Simulation summary

formula  symmetry  case  functional  result
β-lead(II) oxide  Pbcm, orthorhombic  sheet, N = 2 layers  PBE+rVV10L  electron affinity 2.42 eV
NbTa2N3  P-6, hexagonal  neutral vacant niobium site, 36 atoms per supercell  GGA-PBE  mean outward shift of the defect site's first shell of neighbours 0.060 Å; largest shift of a host atom 0.094 Å
TiScH4  R-3m, rhombohedral  -  GGA-PBEsol  lattice constant a 3.211 Å; lattice constant c 15.71 Å
W3MoSi8  P2/m  -  GGA-PBEsol  density of states within about 0.4 eV of the Fermi level 0.127 states/eV per atom
MoVN2(11-20)  P-6m2, hexagonal  5.6 Å thin film  GGA-PBE  calculated band gap 0.00 eV
WSeTe  P6_3mc, hexagonal  sheet, N = 3 layers  GGA-PBE  calculated band gap 0.27 eV
ZnMg3N  R-3m, rhombohedral  neutral carbon interstitial, 40-atom supercell, elemental reference states  PET-OMAD-S (machine-learned potential)  formation energy 1.88 eV
TiCu  P-6m2  -  GGA-PBEsol  density of states within about 0.2 eV of the Fermi level 1.081 states/eV per atom; mean Fermi velocity 2.910 10⁵ m/s